{"formula": "zinc-blende CdSe", "sg": "F-43m", "xc": "GW (G0W0@PBE)", "calculated smallest valence-to-conduction band gap at the same k-point [eV]": 1.159, "measured": "band gap = 1.7 eV (zincblende, 300 K)"}
{"formula": "In3AlGa2Sb6", "sg": "No. 157", "xc": "PET-OMat-S (machine-learned potential)", "lowest ω_opt(Γ) (< 0 if imaginary) [1/cm]": 33.13}